First-principles data

PET-OMat-S (machine-learned potential) run on CaScB₄ (space group P6/mmm) finished: VRH shear modulus G = 139.5 GPa, VRH-averaged elastic modulus E = 315.9 GPa, C11 = 374.3 GPa, C12 = 54.93 GPa, C13 = 29.35 GPa, C33 = 319.6 GPa
MACE-MPA-0 (machine-learned potential) run on Ca2Zn3O5 (space group R3m) finished: VRH shear modulus G = 19.31 GPa, VRH-averaged elastic modulus E = 54.19 GPa, C11 = 138.9 GPa, C12 = 77.10 GPa, C13 = 62.35 GPa, C33 = 160.8 GPa
r²SCAN run on Mg3Zn2Se5 (space group C2/m) finished: ΔEf = -1.07 eV/atom
r²SCAN run on half-Heusler TaIrGe, under biaxial strain of -1% in the (110) plane finished: density ρ = 13.98 g/cm3, average nearest-neighbour interatomic distance = 2.572 Å, distance from germanium to the closest atom in its first coordination shell = 2.572 Å, distance from germanium to the furthest atom in its first coordination sphere = 2.591 Å, (110) out-of-plane strain = 0.884 %
GFN1-xTB (tight binding) run on Pb₄CdTe₃Se₂ (space group C2/m) finished: largest normal-mode wavenumber at the simulation cell's Brillouin-zone center = 161.3 cm^-1
PET-OMat-S (machine-learned potential) run on TiMoInC (space group P6₃mc) finished: compression modulus = 139 GPa
HSE run on LiBaAlSb₂ (space group I4̄m2) finished: calculated bandgap = 0.84 eV
GGA-PBEsol run on Sn₂CAs₄ (space group Aea2) (remark: without LO-TO splitting) finished: highest optical phonon frequency at Γ = 1075 cm^-1
r²SCAN run on NbZr₄TiN₆ (space group P4mm) finished: density of electronic states g(E) within roughly 0.4 eV on either side of the Fermi level = 0.366 states/eV per atom
r2SCAN-L run on Mg₆LaHf (space group P4/mmm) finished: cell volume per atom = 23.5 A^3/atom
rVV10 run on Sb₂O₂Se (space group P2₁/m) finished: hole conductivity effective mass (directional harmonic mean) = 1.578 m0, largest normal-mode wavenumber at the simulation cell's Brillouin-zone center = 561.5 cm^-1
HSE run on In₂Al₂N₃P (space group Cm), +1.5% uniaxial strain parallel to [001] finished: calculated minimum direct energy gap = 0.481 eV, strain energy Es = 1.850 meV atom⁻¹, uniaxial stress (+ tensile, − compressive) = 2.718 GPa